First-principles data

Formula  Space group  Method  Conduction-band effective mass [m0]
hexagonal Al3P2As  P6_3mc  r²SCAN  0.34